Computed values

gas-phase reaction PtCl2(cod) → PtCl2 + cod, cod: 1,5-cyclooctadiene by a collision-limit estimate on PBE0-D3(BJ) (remark: not checked against measurements; spin-orbit coupling is treated only roughly) -> maximum possible log10 k∞ at 200 °C, k∞ in s⁻¹ -14.8, maximum possible log10 k∞ at 300 °C, k∞ in s⁻¹ -8.9, maximum possible log10 k∞ at 400 °C, k∞ in s⁻¹ -4.7
the gas-phase reaction MgCpBr → MgCp + Br by a collision-limit estimate on CCSD(T)//PBE0-D3(BJ) (remark: not checked against measurements) -> maximum possible log10 k∞ at 200 °C, k∞ in s⁻¹ -29.1, maximum possible log10 k∞ at 300 °C, k∞ in s⁻¹ -21.2, maximum possible log10 k∞ at 400 °C, k∞ in s⁻¹ -15.6
gas-phase reaction SiCl(NMe2)3 → SiCl(NMe2)2 + NMe2 by a collision-limit estimate on ωB97M-V//PBE0-D3(BJ) (remark: not checked against measurements) -> maximum possible log10 k∞ at 200 °C, k∞ in s⁻¹ -26.0, maximum possible log10 k∞ at 300 °C, k∞ in s⁻¹ -18.0, maximum possible log10 k∞ at 400 °C, k∞ in s⁻¹ -12.3
the gas-phase reaction MgCl(OH) → MgCl + OH by a collision-limit estimate on CCSD(T)//PBE0-D3(BJ) (remark: not checked against measurements) -> maximum possible log10 k∞ at 200 °C, k∞ in s⁻¹ -33.1, maximum possible log10 k∞ at 300 °C, k∞ in s⁻¹ -24.5, maximum possible log10 k∞ at 400 °C, k∞ in s⁻¹ -18.3
the gas-phase reaction Ir(acac)(cod) → Ir(acac) + cod, acac: acetylacetonato, cod: 1,5-cyclooctadiene by a collision-limit estimate on PBE0-D3(BJ) (remark: not checked against measurements) -> maximum possible log10 k∞ at 200 °C, k∞ in s⁻¹ -33.3, maximum possible log10 k∞ at 300 °C, k∞ in s⁻¹ -23.9, maximum possible log10 k∞ at 400 °C, k∞ in s⁻¹ -17.2
the gas-phase reaction Ag(tfac) → Ag + tfac, tfac: trifluoroacetylacetonato by a collision-limit estimate on PBE0-D3(BJ) (remark: not checked against measurements) -> maximum possible log10 k∞ at 200 °C, k∞ in s⁻¹ -9.6, maximum possible log10 k∞ at 300 °C, k∞ in s⁻¹ -5.0, maximum possible log10 k∞ at 400 °C, k∞ in s⁻¹ -1.8
gas-phase reaction Ti(iPr)Cl3 → TiCl3 + iPr by a collision-limit estimate on r²SCAN-D4//PBE0-D3(BJ) (remark: not checked against measurements) -> maximum possible log10 k∞ at 200 °C, k∞ in s⁻¹ -2.7, maximum possible log10 k∞ at 300 °C, k∞ in s⁻¹ 1.1, maximum possible log10 k∞ at 400 °C, k∞ in s⁻¹ 3.7
gas-phase reaction BMe(NH2)2 → B(NH2)2 + Me by a collision-limit estimate on ωB97M-V//PBE0-D3(BJ) (remark: not checked against measurements) -> maximum possible log10 k∞ at 200 °C, k∞ in s⁻¹ -30.7, maximum possible log10 k∞ at 300 °C, k∞ in s⁻¹ -22.1, maximum possible log10 k∞ at 400 °C, k∞ in s⁻¹ -16.1
gas-phase reaction NbEtCl4 → NbCl4 + Et by a collision-limit estimate on ωB97M(2)//PBE0-D3(BJ) (remark: not checked against measurements) -> maximum possible log10 k∞ at 200 °C, k∞ in s⁻¹ 2.1, maximum possible log10 k∞ at 300 °C, k∞ in s⁻¹ 5.1, maximum possible log10 k∞ at 400 °C, k∞ in s⁻¹ 7.2
gas-phase reaction Ti(OMe)4(NH3) → Ti(OMe)4 + NH3 by a collision-limit estimate on PBE0-D3(BJ) (remark: not checked against measurements) -> maximum possible log10 k∞ at 200 °C, k∞ in s⁻¹ 12.7
gas-phase reaction Ga(NEtMe)3 → Ga(NEtMe)2 + NEtMe by a collision-limit estimate on ωB97M-V//PBE0-D3(BJ) (remark: not checked against measurements) -> maximum possible log10 k∞ at 200 °C, k∞ in s⁻¹ -13.0, maximum possible log10 k∞ at 300 °C, k∞ in s⁻¹ -7.2, maximum possible log10 k∞ at 400 °C, k∞ in s⁻¹ -3.1
gas-phase reaction MnCp(CO)2(PH3) → MnCp(CO)2 + PH3 by a collision-limit estimate on CCSD(T)//PBE0-D3(BJ) (remark: not checked against measurements; a ground state's spin is unsure) -> maximum possible log10 k∞ at 200 °C, k∞ in s⁻¹ -1.0, maximum possible log10 k∞ at 300 °C, k∞ in s⁻¹ 2.5, maximum possible log10 k∞ at 400 °C, k∞ in s⁻¹ 4.9
the gas-phase reaction ScCp2(NH2) → ScCp2 + NH2 by a collision-limit estimate on ωB97M-V//PBE0-D3(BJ) (remark: not checked against measurements) -> maximum possible log10 k∞ at 200 °C, k∞ in s⁻¹ -23.8, maximum possible log10 k∞ at 300 °C, k∞ in s⁻¹ -16.5, maximum possible log10 k∞ at 400 °C, k∞ in s⁻¹ -11.3
gas-phase reaction Ti(MeCp)H3 → Ti(MeCp)H2 + H by a collision-limit estimate on r²SCAN-D4//PBE0-D3(BJ) (remark: not checked against measurements) -> maximum possible log10 k∞ at 200 °C, k∞ in s⁻¹ -10.0, maximum possible log10 k∞ at 300 °C, k∞ in s⁻¹ -5.2, maximum possible log10 k∞ at 400 °C, k∞ in s⁻¹ -1.8
the gas-phase reaction AlMe2I → AlMe2 + I by a collision-limit estimate on ωB97M(2)//PBE0-D3(BJ) (remark: not checked against measurements) -> maximum possible log10 k∞ at 200 °C, k∞ in s⁻¹ -24.3, maximum possible log10 k∞ at 300 °C, k∞ in s⁻¹ -17.3, maximum possible log10 k∞ at 400 °C, k∞ in s⁻¹ -12.3
gas-phase reaction Bi(OtBu)3 → Bi(OtBu)2 + OtBu by a collision-limit estimate on PBE0-D3(BJ) (remark: not checked against measurements) -> maximum possible log10 k∞ at 200 °C, k∞ in s⁻¹ -8.3, maximum possible log10 k∞ at 300 °C, k∞ in s⁻¹ -3.2, maximum possible log10 k∞ at 400 °C, k∞ in s⁻¹ 0.3
the gas-phase reaction Hf(SiH3)(NMe2)3 → Hf(NMe2)3 + SiH3 by a collision-limit estimate on CCSD(T)//PBE0-D3(BJ) (remark: not checked against measurements) -> maximum possible log10 k∞ at 200 °C, k∞ in s⁻¹ -14.7, maximum possible log10 k∞ at 300 °C, k∞ in s⁻¹ -8.9, maximum possible log10 k∞ at 400 °C, k∞ in s⁻¹ -4.9
gas-phase reaction CrBr4 → CrBr3 + Br by a collision-limit estimate on CCSD(T)//PBE0-D3(BJ) (remark: not checked against measurements; the program warned about an electronic state) -> maximum possible log10 k∞ at 200 °C, k∞ in s⁻¹ -7.2, maximum possible log10 k∞ at 300 °C, k∞ in s⁻¹ -2.9, maximum possible log10 k∞ at 400 °C, k∞ in s⁻¹ 0.1
the gas-phase reaction InCl2(SH) → InCl2 + SH by a collision-limit estimate on ωB97M-V//PBE0-D3(BJ) (remark: not checked against measurements) -> maximum possible log10 k∞ at 200 °C, k∞ in s⁻¹ -15.0, maximum possible log10 k∞ at 300 °C, k∞ in s⁻¹ -9.3, maximum possible log10 k∞ at 400 °C, k∞ in s⁻¹ -5.3
gas-phase reaction Si(NMe2)3(StBu) → Si(NMe2)3 + StBu by a collision-limit estimate on ωB97M-V//PBE0-D3(BJ) (remark: not checked against measurements) -> maximum possible log10 k∞ at 200 °C, k∞ in s⁻¹ -21.5, maximum possible log10 k∞ at 300 °C, k∞ in s⁻¹ -14.1, maximum possible log10 k∞ at 400 °C, k∞ in s⁻¹ -8.9
the gas-phase reaction CaH2 → CaH + H by a collision-limit estimate on ωB97M(2)//PBE0-D3(BJ) (remark: not checked against measurements) -> maximum possible log10 k∞ at 200 °C, k∞ in s⁻¹ -11.4, maximum possible log10 k∞ at 300 °C, k∞ in s⁻¹ -6.7, maximum possible log10 k∞ at 400 °C, k∞ in s⁻¹ -3.4
gas-phase reaction GaCl2Br → GaCl2 + Br by a collision-limit estimate on PBE0-D3(BJ) (remark: not checked against measurements) -> maximum possible log10 k∞ at 200 °C, k∞ in s⁻¹ -20.8, maximum possible log10 k∞ at 300 °C, k∞ in s⁻¹ -14.3, maximum possible log10 k∞ at 400 °C, k∞ in s⁻¹ -9.7
gas-phase reaction Mo(NtBu)2(OiPr)2 → Mo(NtBu)2(OiPr) + OiPr by a collision-limit estimate on ωB97M-V//PBE0-D3(BJ) (remark: not checked against measurements) -> maximum possible log10 k∞ at 200 °C, k∞ in s⁻¹ -20.9, maximum possible log10 k∞ at 300 °C, k∞ in s⁻¹ -13.5, maximum possible log10 k∞ at 400 °C, k∞ in s⁻¹ -8.4
gas-phase reaction SnBr4 → SnBr3 + Br by a collision-limit estimate on PBE0-D3(BJ) (remark: not checked against measurements) -> maximum possible log10 k∞ at 200 °C, k∞ in s⁻¹ -13.4, maximum possible log10 k∞ at 300 °C, k∞ in s⁻¹ -8.0, maximum possible log10 k∞ at 400 °C, k∞ in s⁻¹ -4.1